- Ti2GaN [P63/mmc, No. 194]: HSEsol polycrystalline shear modulus G 133 GPa, aggregate Young's modulus 323 GPa, polycrystalline Poisson's ratio ν 0.216, single-crystal elastic constant C11 367 GPa, single-crystal elastic constant C12 91.8 GPa, single-crystal elastic constant C13 114 GPa
- Ca2Fe2O5 [Pnma, No. 62]: DFT (PBEsol) Fe spin moment 3.38 Bohr magnetons [measured: ordered moment = 4.5 μB (for Fe, 4.2 K)]